First-principles data

Q: What does PBEsol give for ZrGa2-type Al2Ti (-1.5% (001) biaxial strain)?
A: The maximum first-shell bond length around titanium is 2.927 Å and the strain perpendicular to the (001) plane is 1.055 %.

Task: estimate the PBEsol result for W5Ti2 (space group #69).
Answer: maximum first-shell bond length around titanium 2.739 Å

Q: What does PBEsol give for ordered Hf0.25Ti0.75O2 (space group #8) (-2.4% (001) biaxial strain)?
A: The maximum first-shell bond length around titanium is 2.122 Å and the strain perpendicular to the (001) plane is 2.065 %.

Q: What does PBEsol give for TiHfPbSrO6 (space group #47)?
A: The maximum first-shell bond length around titanium is 2.015 Å.